Calculated properties

* CsPbBi (C2/c): r2SCAN meta-GGA volume 59.5 Å³/atom
* CsVBr4 (P4/mbm): r2SCAN+U+rVV10 net moment 0.00 μB/atom
* K2CaSc2S5 (Cm): r2SCAN+rVV10 energy of formation -2.06 eV/atom
* YSc2Si2 (P42/mnm): r2SCAN meta-GGA (remark: the magnetic order is undecided) net moment 0.12 μB/atom